DFT results

ωB97M-V//ωB97X-D3(BJ) predicts that the gas-phase ion-pair formation e⁻ + Hf(SiH3)(OMe)3 → Hf(SiH3)(OMe)2⁺ + OCH3⁻ + e⁻ (remark: not checked against measurements) has a 0 K thermochemical limit for the reaction of 10.01 eV.

ωB97M-V//ωB97X-D3(BJ) gives the gas-phase dissociative electron attachment e⁻ + HfI(NMe2)3 → HfI(NMe2)2 + NMe2⁻ (remark: not checked against measurements) a 0 K thermochemical limit for the reaction of 3.83 eV.

ωB97M-V//ωB97X-D3(BJ) predicts that the reaction ReCl₂(g) + e⁻ → ReCl⁺(g) + Cl⁻(g) + e⁻ (remark: not checked against measurements) has a 0 K thermochemical limit for the reaction of 8.80 eV.

PBE0-D3(BJ)//ωB97X-D3(BJ) gives the gas-phase dissociative ionization e⁻ + CH2=CHCN → C2H3⁺ + CN + 2 e⁻ (parent molecule: acrylonitrile) a 0 K thermochemical limit for the reaction of 14.50 eV.

PBE0-D3(BJ)//ωB97X-D3(BJ) predicts that the reaction SiHFCl(g) + e⁻ → SiHCl⁻(g) + F(g) (remark: not checked against measurements) has a 0 K thermochemical limit for the reaction of 3.85 eV.

r²SCAN-D4//ωB97X-D3(BJ) predicts that the gas-phase dissociative electron attachment e⁻ + GeH2Et → GeHEt⁻ + H (remark: not checked against measurements) has a 0 K thermochemical limit for the reaction of 1.52 eV.

r²SCAN-D4//ωB97X-D3(BJ) predicts that the gas-phase dissociative electron attachment e⁻ + ZnMe(OEt) → ZnMe⁻ + OEt (remark: not checked against measurements; a structure keeps a stray imaginary mode) has a 0 K thermochemical limit for the reaction of 2.80 eV.

PBE0-D3(BJ)//ωB97X-D3(BJ) predicts that the CHF₂⁺ + C₂F₅ + 2e⁻ fragmentation channel of gas-phase CF₃CF₂CHF₂ under electron impact (parent molecule: 1,1,1,2,2,3,3-heptafluoropropane) has a 0 K thermochemical limit for the reaction of 12.44 eV.

ωB97M-V//ωB97X-D3(BJ) predicts that the gas-phase dissociative ionization e⁻ + 1-C4F8 → CF2CFCF2CF2⁺ + F + 2 e⁻ (parent molecule: octafluoro-1-butene) has a 0 K thermochemical limit for the reaction of 13.97 eV.

PBE0-D3(BJ)//ωB97X-D3(BJ) gives the gas-phase dissociative electron attachment e⁻ + SnCl3(OSiMe3) → SnCl2(OSiMe3)⁻ + Cl (remark: not checked against measurements) a 0 K thermochemical limit for the reaction of -0.26 eV.

PBE0-D3(BJ)//ωB97X-D3(BJ) gives the gas-phase dissociative ionization e⁻ + CoCl2(NHMe2) → CoCl2 + HNMe2⁺ + 2 e⁻ (remark: not checked against measurements) a 0 K thermochemical limit for the reaction of 9.37 eV.

CCSD(T)//ωB97X-D3(BJ) gives the gas-phase dissociative electron attachment e⁻ + HCN → CN + H⁻ (parent molecule: hydrogen cyanide) (remark: not checked against measurements) a 0 K thermochemical limit for the reaction of 4.66 eV.

B2GP-PLYP-D3(BJ)//ωB97X-D3(BJ) predicts that AlCl₃⁻ formation by DEA to AlCl₃·THF with loss of THF in the gas phase (thf: tetrahydrofuran) (remark: not checked against measurements) has a 0 K thermochemical limit for the reaction of 0.32 eV.

r²SCAN-D4//ωB97X-D3(BJ) predicts that the reaction ScHCl₂(g) + e⁻ → ScCl₂⁺(g) + H⁻(g) + e⁻ (remark: not checked against measurements) has a 0 K thermochemical limit for the reaction of 9.23 eV.

ωB97M-V//ωB97X-D3(BJ) predicts that the gas-phase dissociative electron attachment e⁻ + ZnH(iPr) → ZnH⁻ + iPr (remark: not checked against measurements) has a 0 K thermochemical limit for the reaction of 1.81 eV.

ωB97M-V//ωB97X-D3(BJ) predicts that the gas-phase dissociative electron attachment e⁻ + TaCl(NMe2) → Ta(NMe2) + Cl⁻ (remark: not checked against measurements; a ground state's spin is unsure; spin-contaminated) has a 0 K thermochemical limit for the reaction of 1.47 eV.